Calculated properties

1. melt-quenched amorphous InGaZnO₄ (quench rate 3 K/ps), Ga atom (bonded to 4 O; 2.96 Å from the defect) at interstitial H (charge -1; as H on metal; nearest metals Zn at 1.5 Å, Ga at 2.5 Å, Ga at 2.7 Å, In at 2.9 Å and Ga at 3.0 Å): r2SCAN (remark: such values missed their lab check; a learned potential made the glass; usually not the lowest form at this charge; includes a lasting rearrangement of the glass) ⁷¹Ga QCC (C_Q) -13.0 MHz, electric field gradient asymmetry parameter 0.35